DFT results

Crystal; Space group; Method; Separation of the two highest valence bands in the VBM spin channel [eV]
platinum pentafluoride; C2/c, no. 15; r²SCAN+rVV10; 0.05